* ClO4Y3 [Cmcm, no. 63], neutral point defect V_{Cl}, pure-element reservoirs, 32-atom supercell: r2SCAN meta-GGA E_f 4.8 eV
* Cl8Mn3Na2 [R-3m, no. 166]: TASK calculated widest DOS gap near the Fermi level E_F 4.454 eV, calculated energy separation between the highest filled and lowest empty states 4.454 eV
* Na3TeH [Pm-3m], Bi substituting for Te, 1 in 8: DFT-LDA total spin moment m_s of the cell 1 μ_B, highest spin moment of any atom 0.780 μ_B
* Ba3Nb4O12 [Im-3m, no. 229], neutral point defect V_{Ba}, 38 atoms per supercell: SOGGA (remark: doubtful: the k-mesh, or the interpolation on it, may be too coarse) DOS near E_F (about ±0.4 eV) 0.152 states/eV per atom